First-principles data

Task: estimate the DFT-PBE result for ZrSiC2 (space group Cm) (at 3 GPa).
Answer: lattice parameter a 27.06 Å, b 3.230 Å, c-axis lattice parameter 5.528 Å, calculated density 4.927 g cm⁻³, average distance from each atom to its closest neighbor 1.986 Å and shortest bond length from Si to its first coordination sphere 1.798 Å

Q: What does DFT (LDA) give for IrPtCu9Al (space group Imm2) (-3% biaxial strain in the (001) plane)?
A: The lattice parameter a is 3.552 Å, the b is 6.997 Å, the c-axis lattice parameter is 11.24 Å, the calculated density is 11.72 g cm⁻³, the average distance from each atom to its closest neighbor is 2.484 Å and the shortest bond length from Pt to its first coordination sphere is 2.523 Å.

Q: What does DFT-PBE give for orthorhombic Cd4ZnTe5 (space group Imm2) (-1.5% biaxial strain parallel to (001))?
A: The lattice parameter a is 4.542 Å, the b is 22.75 Å, the c-axis lattice parameter is 6.653 Å, the calculated density is 5.569 g cm⁻³, the average distance from each atom to its closest neighbor is 2.780 Å and the shortest bond length from Cd to its first coordination sphere is 2.841 Å.

Q: What does DFT-PBEsol give for monoclinic SnGeSi2O8 (space group Pm) (+1.5% biaxial strain parallel to (001))?
A: The lattice parameter a is 4.427 Å, the b is 2.910 Å, the c-axis lattice parameter is 8.751 Å, the calculated density is 5.532 g cm⁻³, the average distance from each atom to its closest neighbor is 1.838 Å and the shortest bond length from Si to its first coordination sphere is 1.775 Å.

Q: What does DFT-PBEsol give for rhombohedral In4P3As (space group R3m)?
A: The lattice parameter a is 4.194 Å, the c-axis lattice parameter is 41.10 Å, the calculated density is 4.990 g cm⁻³, the average distance from each atom to its closest neighbor is 2.555 Å, the shortest bond length from In to its first coordination sphere is 2.544 Å and the distance from In to its farthest first-shell neighbor is 2.630 Å.

Q: What does DFT-PBEsol give for monoclinic RuCo3Si8 (space group C2/m) (P = 3 GPa)?
A: The lattice parameter a is 12.54 Å, the b is 3.756 Å, the c-axis lattice parameter is 6.613 Å, the calculated density is 5.413 g cm⁻³, the average distance from each atom to its closest neighbor is 2.292 Å and the shortest bond length from Co to its first coordination sphere is 2.268 Å.

Task: estimate the DFT-PBE result for rhombohedral MgSiN2 (space group R3m) (+1.5% biaxial strain parallel to (0001)).
Answer: lattice parameter a 3.145 Å, c-axis lattice parameter 15.90 Å, calculated density 2.941 g cm⁻³, average distance from each atom to its closest neighbor 1.805 Å, shortest bond length from Si to its first coordination sphere 1.649 Å and distance from Si to its farthest first-shell neighbor 1.649 Å
In the lab, unstrained MgSiN2 (Pna21) shows a density of 3.12 g/cm³ (X-ray density, X-ray powder diffraction).

Q: What does DFT-PBE give for trigonal MnZn5O6 (space group P3m1)?
A: The lattice parameter a is 3.306 Å, the c-axis lattice parameter is 16.00 Å, the calculated density is 5.239 g cm⁻³, the average distance from each atom to its closest neighbor is 2.010 Å, the shortest bond length from Mn to its first coordination sphere is 2.034 Å and the distance from Mn to its farthest first-shell neighbor is 2.044 Å.